compound, symmetry, case, functional, remark, result, lab value
Sc-Au-In compound ScAuIn5, #123, -2% uniaxial strain parallel to [001], r2SCAN+D3(BJ)-ATM, -, volume per atom 23.0 A^3/atom, -
TiPt2S5Se, #8, +1.5% uniaxial strain parallel to [100], r2SCAN+D3(BJ), -, a 12.98 angstrom; b 3.521 angstrom; unit-cell edge length c 7.955 angstrom; mass density 6.396 g/cm^3; mean nearest-neighbour distance 2.381 angstrom; distance from titanium to the closest atom in its first coordination shell 2.338 angstrom, -
NaHg2GaS4, Ama2, -, optB88-vdW, doubtful: it includes the strain energy of another functional's geometry, formation energy from the elements -0.71 eV/atom, -
NaCl-type strontia, -, +2% (110) biaxial strain, DD-r2SCANH, -, computed bandgap energy 5.81 eV, unstrained SrO (Fm-3m): band gap 5.7 eV